InGa3Sb4 (#215) was studied in DFT-r2SCAN (remark: without LO-TO splitting), where its highest zone-center phonon equals 209 cm-1.